formula  symmetry  system  theory  mean outward shift of the defect site's first shell of neighbours [Å]  largest shift of a host atom [Å]
Hf3Pd4Ge2Si2  C2/m  neutral Si antisite on the Pd site (SiPd), supercell of 33 atoms  r2SCAN meta-GGA  -0.029  0.236